Calculated properties

## neutral Mo atom interacting with a neutral La atom in vacuum, lowest electronic state found, spin-unrestricted
scalar-relativistic r2SCAN results
total spin squared ⟨S²⟩ at an interatomic distance of 0.8 Å: 0.76
total spin squared ⟨S²⟩ at an interatomic distance of 0.9 Å: 0.75
total spin squared ⟨S²⟩ at an interatomic distance of 1 Å: 0.76
total spin squared ⟨S²⟩ at an interatomic distance of 1.1 Å: 0.75
total spin squared ⟨S²⟩ at an interatomic distance of 1.2 Å: 0.76
total spin squared ⟨S²⟩ at an interatomic distance of 1.3 Å: 0.75

## neutral Li atom interacting with a neutral Co atom in vacuum, lowest electronic state found, spin-unrestricted
scalar-relativistic r2SCAN results
total spin squared ⟨S²⟩ at an interatomic distance of 0.07 Å: 0.00
total spin squared ⟨S²⟩ at an interatomic distance of 0.1 Å: 0.00
total spin squared ⟨S²⟩ at an interatomic distance of 0.125 Å: 0.00
total spin squared ⟨S²⟩ at an interatomic distance of 0.15 Å: 0.00
total spin squared ⟨S²⟩ at an interatomic distance of 0.2 Å: 0.00
total spin squared ⟨S²⟩ at an interatomic distance of 0.25 Å: 0.00

## an isolated pair of neutral Li and Nb atoms, lowest electronic state found, spin-unrestricted
scalar-relativistic r2SCAN results
total spin squared ⟨S²⟩ at an interatomic distance of 0.1 Å: 6.00
total spin squared ⟨S²⟩ at an interatomic distance of 0.125 Å: 6.00
total spin squared ⟨S²⟩ at an interatomic distance of 0.15 Å: 6.00
total spin squared ⟨S²⟩ at an interatomic distance of 0.2 Å: 6.00
total spin squared ⟨S²⟩ at an interatomic distance of 0.25 Å: 6.00
total spin squared ⟨S²⟩ at an interatomic distance of 0.3 Å: 2.00

## neutral Be atom interacting with a neutral Zn atom in vacuum, lowest electronic state found, spin-unrestricted
scalar-relativistic r2SCAN results
total spin squared ⟨S²⟩ at an interatomic distance of 0.8 Å: 2.02
total spin squared ⟨S²⟩ at an interatomic distance of 0.9 Å: 2.02
total spin squared ⟨S²⟩ at an interatomic distance of 1 Å: 2.02
total spin squared ⟨S²⟩ at an interatomic distance of 1.1 Å: 2.01
total spin squared ⟨S²⟩ at an interatomic distance of 1.2 Å: 2.01
total spin squared ⟨S²⟩ at an interatomic distance of 1.3 Å: 2.01